formula, system, functional, result
Ru(CO) adsorbed on the (100) facet of RuAl with Al as the terminating layer, -, rev-vdW-DF2, closest Ru(ads)–Al(surf) contact 2.47 angstrom; shortest adsorbate-surface Ru-Ru bond length 2.94 angstrom; ruthenium–carbon bond length in the adsorbate 1.90 angstrom; carbon–oxygen bond length in the adsorbate 1.16 angstrom
Ru(EtCp)2 adsorbed on bare α-Al2O3(0001), "coverage 0.73 per nm², intact", r²SCAN+rVV10, shortest bond length between an Ru atom of the adsorbate and an Al atom of the surface 2.96 angstrom; largest change in Ru-C bond length on adsorption 0.036 angstrom; largest Δd(C-C) on adsorption -0.014 angstrom; largest change in C-H bond length on adsorption 0.011 angstrom